The Ge–C complex (Ge(Zr)–C(O)) in monoclinic zirconium(IV) oxide [P2_1/c, no. 14] (q = +2, 3-fold coordinated O site, host O–Zr bond lengths 2.05–2.16 Å) was studied in DFT-r2SCAN (remark: such values missed their lab check), where its O 1s EB(defective) − EB(pristine) in the initial-state picture for an atom 3.2 Å from the defect centre equals 0.35 eV, its O 1s EB(defective) − EB(pristine) in the initial-state picture for an atom 3.4 Å from the defect centre equals 0.44 eV, its O 1s EB(defective) − EB(pristine) in the initial-state picture for an atom 3.6 Å from the defect centre equals 0.30 eV, its initial-state O 1s BE shift vs. pristine bulk (one atom at 3.8 Å from the defect center, lower-valued of 2 distinct environments there) equals 0.33 eV, its initial-state O 1s core-level binding energy shift relative to the pristine crystal for an atom 3.8 Å from the defect center (higher value of 2 inequivalent site types at that distance) equals 0.47 eV and its O 1s EB(defective) − EB(pristine) in the initial-state picture for an atom 3.9 Å from the defect centre equals 0.41 eV.
Within HSE06 on r2SCAN+rVV10 geometries, Lu- and Ta-codoped o-ZrO2 (Pca2₁), Lu at 12.5% and Ta at 12.5% of the cation sublattice (zero stress, one Zr24Lu4Ta4O64 SQS supercell, best unconstrained minimum-energy path found for switching 32 f.u.) is found to have a calculated band-gap energy (at the transition state) of 5.3 eV.
An In atom (neighbours O at 2.06, 2.11, 2.17, 2.20 and 2.29 Å; nearest metal In at 3.18 Å) in amorphous oxide with a metal composition of In:Ga:Zn = 4:2:3 (defect-free quenched configuration #5) was studied in r2SCAN ΔSCF (remark: not checked against measurements; a learned potential made the glass), where its In 3d core-level binding energy shift relative to the In average in the defect-free film equals 0.12 eV.
The reaction O-SiHMe(OEt)* + H2O → O-SiHMe(OH)* + EtOH (co-reactant's ligand exchange; following O-H* + SiHMe(OEt)2 → O-SiHMe(OEt)* + EtOH; the grafted Si is bonded to one O of the surface) on amorphous SiO2 with 4.1 OH/nm² (1.45 nm² supercell) was studied in ωB97M-V//r2SCAN+rVV10 with a CCSD(T) cluster correction (remark: r2SCAN+rVV10 missed its lab check on barriers; one patch of a glass that a learned potential made), where its activation barrier from the adsorbed state equals 1.09 eV, its TS energy vs. separated reactants equals 0.66 eV and its Ea,rev (from adsorbed products) equals 0.80 eV.
Within HISS, F on O's site in amorphous InGaZnO4 of low density (5.24 g/cm³) (mean over sites) (remark: a learned potential made the glass; not checked against measurements; some of its traps are shallow in r2SCAN, and may ionise in a larger cell) is found to have an E_CBM - E(1+/1-) of -0.21 eV.
MoO2Cl2 on a clean silicon (100) surface, p(2×2) reconstruction with asymmetric (buckled) dimers (coverage 0.85 per nm², reacted: split into MoO2Cl (on Si) and Cl (on Si), 1 Mo-Cl bond opened) was studied in HSE06-D3//r2SCAN+rVV10 (remark: the same calculation in r2SCAN+rVV10 missed its lab check; other products may be lower), where its E_ads for reactive adsorption from the gas phase (negative if exothermic) equals -4.59 eV.
Within LAK + Boltzmann transport with a constant mean free path, hexagonal HgLaPd [P-62m, no. 189] (crystal structure from r2SCAN) (remark: the same calculation in r2SCAN missed its lab check) is found to have a single-band carrier concentration at 295 K from the absolute value of the mean RH of 14.7 ×10²² cm⁻³ and a Hall mobility at 295 K divided by the mean free path in nm of 0.239 cm²/(V s).
regular O atom near the a-SiO2/a-InGaZnO4 interface (model 2) (0.5 Å into the amorphous InGaZnO4 from interface 2, total charge +1, reaction: O-H → H on another O, sought towards the channel's middle) was studied in DFT-r2SCAN (remark: one path at one site in one model; only H's modes are counted, with one too many at the saddle; not checked against measurements), where its ZPE(TS) − ZPE(initial state), H isotope equals -0.123 eV, its forward-barrier shift from zero-point motion with deuterium equals -0.087 eV, its zero-point shift of the backward barrier, protium equals -0.124 eV, its ΔZPE‡_rev (D) equals -0.087 eV, its change in reaction energy due to zero-point energy, for hydrogen equals 0.000 eV and its difference in zero-point energy between products and reactants, with deuterium equals 0.000 eV.